Computed values

gaseous Rh(CO)(NO), name: carbonyl(nitrosyl)rhodium by B2GP-PLYP-D3(BJ)//ωB97X-D3(BJ) (remark: not checked against measurements) => vertical ionization energy 9.04 eV, anion vertical detachment energy 2.00 eV
gaseous BH2(NHMe), name: (methylamino)borane by PBE0-D3(BJ)//ωB97X-D3(BJ) => vertical ionization energy 10.17 eV
gaseous CH2C≡CH, name: propargyl radical by B2GP-PLYP-D3(BJ)//ωB97X-D3(BJ) (remark: not checked against measurements) => vertical ionization energy 8.57 eV, vertical electron affinity 0.64 eV
gaseous ScCl3(NCMe), name: (acetonitrile)trichloroscandium by B2GP-PLYP-D3(BJ)//ωB97X-D3(BJ) (remark: not checked against measurements) => vertical ionization energy 10.46 eV, adiabatic ionization energy 9.78 eV, vertical electron affinity 0.05 eV, adiabatic electron affinity 1.28 eV, anion vertical detachment energy 2.72 eV
gaseous MoHF3, name: trifluorohydridomolybdenum by B2GP-PLYP-D3(BJ)//ωB97X-D3(BJ) (remark: not checked against measurements) => vertical ionization energy 9.83 eV, adiabatic ionization energy 9.50 eV, vertical electron affinity 0.45 eV, adiabatic electron affinity 1.43 eV, anion vertical detachment energy 2.51 eV
gaseous V(O)H3, name: trihydridooxovanadium by CCSD(T)//ωB97X-D3(BJ) (remark: not checked against measurements; spin-contaminated) => vertical ionization energy 11.75 eV
gaseous SiPhF3, name: trifluoro(phenyl)silane by B2GP-PLYP-D3(BJ)//ωB97X-D3(BJ) (remark: not checked against measurements) => vertical ionization energy 9.83 eV, adiabatic ionization energy 9.51 eV
gaseous RuH2(CO), name: carbonyldihydridoruthenium by ωB97M-V//ωB97X-D3(BJ) (remark: not checked against measurements) => vertical ionization energy 8.52 eV, vertical electron affinity 0.39 eV, adiabatic electron affinity 1.01 eV, anion vertical detachment energy 2.36 eV
gaseous HfCp2(OMe), name: bis(cyclopentadienyl)(methoxo)hafnium by B2GP-PLYP-D3(BJ)//ωB97X-D3(BJ) (remark: not checked against measurements) => vertical ionization energy 5.42 eV, adiabatic ionization energy 5.36 eV
gaseous GeFCl2, name: dichlorofluorogermyl radical by r²SCAN-D4//ωB97X-D3(BJ) (remark: not checked against measurements) => vertical ionization energy 10.09 eV, adiabatic ionization energy 8.99 eV, vertical electron affinity 2.77 eV, adiabatic electron affinity 3.69 eV, anion vertical detachment energy 4.28 eV
gaseous MoCp, name: (cyclopentadienyl)molybdenum by B2GP-PLYP-D3(BJ)//ωB97X-D3(BJ) => vertical ionization energy 6.09 eV
gaseous Zr(SiH3)(OMe)3, name: trimethoxo(silyl)zirconium by PBE0-D3(BJ)//ωB97X-D3(BJ) (remark: not checked against measurements) => vertical ionization energy 8.27 eV, adiabatic ionization energy 7.58 eV, adiabatic electron affinity 0.12 eV, anion vertical detachment energy 1.05 eV
gaseous SnMe3(NC4H8), name: trimethyl(pyrrolidino)tin by B2GP-PLYP-D3(BJ)//ωB97X-D3(BJ) (remark: not checked against measurements) => vertical ionization energy 7.56 eV, adiabatic ionization energy 6.76 eV
gaseous InHMe, name: hydrido(methyl)indium by r²SCAN-D4//ωB97X-D3(BJ) (remark: not checked against measurements) => vertical ionization energy 7.27 eV, adiabatic ionization energy 6.32 eV, vertical electron affinity 0.74 eV, adiabatic electron affinity 1.21 eV, anion vertical detachment energy 1.43 eV
gaseous Ru(EtCp)2, name: bis(ethylcyclopentadienyl)ruthenium by PBE0-D3(BJ)//ωB97X-D3(BJ) (remark: an electronic state is unsure) => vertical ionization energy 6.96 eV
gaseous WO(NH2), name: amidooxotungsten by ωB97M-V//ωB97X-D3(BJ) (remark: not checked against measurements) => vertical ionization energy 8.27 eV, vertical electron affinity 1.28 eV
gaseous Rh(C5Me5)(CO), name: carbonyl(pentamethylcyclopentadienyl)rhodium by ωB97M-V//ωB97X-D3(BJ) (remark: not checked against measurements; a ground state's spin is unsure) => vertical ionization energy 6.21 eV, adiabatic ionization energy 5.94 eV, vertical electron affinity 0.80 eV, adiabatic electron affinity 1.20 eV
gaseous SeH(SH), name: hydrido(sulfanyl)selenium by B2GP-PLYP-D3(BJ)//ωB97X-D3(BJ) (remark: not checked against measurements) => vertical ionization energy 9.52 eV, adiabatic ionization energy 8.69 eV, adiabatic electron affinity 0.92 eV, anion vertical detachment energy 2.13 eV
gaseous GaMe2F, name: fluorodimethylgallium by ωB97M-V//ωB97X-D3(BJ) => vertical ionization energy 10.33 eV
gaseous GeOBr, name: bromooxogermanium by CCSD(T)//ωB97X-D3(BJ) (remark: not checked against measurements) => vertical ionization energy 10.13 eV, adiabatic ionization energy (the cation is rearranged) 8.90 eV, vertical electron affinity 3.17 eV, adiabatic electron affinity 3.61 eV, anion vertical detachment energy 3.94 eV
gaseous InFBr, name: bromofluoroindium by ωB97M-V//ωB97X-D3(BJ) (remark: not checked against measurements) => vertical ionization energy 9.29 eV, adiabatic ionization energy 8.31 eV, vertical electron affinity 2.72 eV, adiabatic electron affinity 3.25 eV, anion vertical detachment energy 3.61 eV
gaseous B(OH2), name: aquaboron by PBE0-D3(BJ)//ωB97X-D3(BJ) (remark: not checked against measurements; the neutral has a lower form) => vertical ionization energy 6.70 eV, adiabatic ionization energy 6.42 eV, adiabatic electron affinity (the anion is in loosely held pieces) 5.48 eV
gaseous MoBr(CO)2, name: bromodicarbonylmolybdenum by CCSD(T)//ωB97X-D3(BJ) (remark: not checked against measurements; a ground state's spin is unsure) => vertical ionization energy 8.39 eV, adiabatic ionization energy 7.84 eV, vertical electron affinity 2.21 eV, adiabatic electron affinity 2.62 eV
gaseous HNSi, name: iminosilylene by CCSD(T)//ωB97X-D3(BJ) => vertical ionization energy 10.59 eV, adiabatic ionization energy 10.27 eV
gaseous Ge2H4, name: digermene by ωB97M-V//ωB97X-D3(BJ) => vertical ionization energy 8.02 eV
gaseous As(SiMe3)Cl2, name: dichloro(trimethylsilyl)arsine by PBE0-D3(BJ)//ωB97X-D3(BJ) (remark: not checked against measurements) => vertical ionization energy 8.61 eV, adiabatic ionization energy 8.11 eV, adiabatic electron affinity 1.63 eV, anion vertical detachment energy 3.50 eV
gaseous Rh(EtCp)2, name: bis(ethylcyclopentadienyl)rhodium by PBE0-D3(BJ)//ωB97X-D3(BJ) (remark: not checked against measurements) => vertical ionization energy 4.72 eV, adiabatic ionization energy 4.48 eV
gaseous GeCl2(C2H4), name: dichloro(ethylene)germanium by PBE0-D3(BJ)//ωB97X-D3(BJ) (remark: not checked against measurements) => vertical ionization energy 9.40 eV, adiabatic ionization energy 8.73 eV, vertical electron affinity 0.49 eV, adiabatic electron affinity 1.48 eV, anion vertical detachment energy 2.59 eV
gaseous Ru(Me-amd), name: (N,N'-dimethylacetamidinato)ruthenium by CCSD(T)//ωB97X-D3(BJ) (remark: not checked against measurements; a ground state's spin is unsure; not a one-electron transition, so may not be a spectrum's first strong band) => vertical ionization energy 6.30 eV
gaseous Si(O)HBr, name: bromohydridooxosilicon by B2GP-PLYP-D3(BJ)//ωB97X-D3(BJ) => vertical ionization energy 11.04 eV
gaseous VOCl3, name: trichlorooxovanadium by PBE0-D3(BJ)//ωB97X-D3(BJ) (remark: not checked against measurements) => vertical ionization energy 11.60 eV, adiabatic ionization energy 11.42 eV, vertical electron affinity 2.96 eV, adiabatic electron affinity 3.53 eV, anion vertical detachment energy 4.01 eV
gaseous As(O)H, name: hydridooxoarsenic by r²SCAN-D4//ωB97X-D3(BJ) (remark: not checked against measurements) => vertical ionization energy 9.92 eV, adiabatic ionization energy (the cation is rearranged) 8.24 eV, vertical electron affinity 1.32 eV, adiabatic electron affinity 1.49 eV, anion vertical detachment energy 1.53 eV